## Pd8Ni3Pt (space group P1)
EAM (force field) results
bulk modulus B: 174 GPa

## HfTiSnS6, neutral Ti vacancy in a sheet, 36-atom cell
HISS+SOC results
conduction band minimum below the vacuum level: 5.44 eV

## LiSH (space group Ama2)
HSE06+BSE results
n(589 nm) with excitonic effects: 1.998

## CsI2Br (space group Pnma)
HSE06 hybrid DFT results
theoretical band gap Eg: 3.00 eV

## Fe5Al4Si (space group P4/mmm), (101)-oriented surface, 5.5 Å thick
GGA-PBEsol results
total magnetic moment per atom: 0.68 μ_B/atom

## Co3Pt5 (space group P4/mmm), (110)-oriented surface, 5.7 Å thick
HSEsol results
vacuum work function: 5.20 eV

## Li3PS2O2 (space group Fmm2)
GGA-PBEsol results
maximum zone-centre phonon frequency ω_max of the modelled cell: 990.7 1/cm

## Ca2YPt9 (space group C2/m), Sr_Ca, 1/6 substitution
HSE06 hybrid DFT results
density of states within about 0.4 eV of the Fermi energy: 0.488 states/eV per atom

## Ca2LaY (space group P4mm)
r2SCAN meta-GGA results
heat of formation: 0.05 eV atom⁻¹

## α-Ti3AlC2, Mg_Ti (6-fold site), 1/24 substitution
HSE06 hybrid DFT results
remark: doubtful: it includes the strain energy of another functional's geometry
substitutional energy: 3.88 eV

## Zn2Al7 (space group P-31m), (10-10)-oriented surface, 12.7 Å thick
r2SCAN meta-GGA results
⟨dNN⟩: 2.742 Å
slab thickness d between the centres of the outermost atoms: 11.15 Å
shortest interatomic distance: 2.688 Å

## CaMg5Sc4 (space group P4/mmm)
OFR2 results
density of states within about 0.4 eV of the Fermi energy: 1.008 states/eV per atom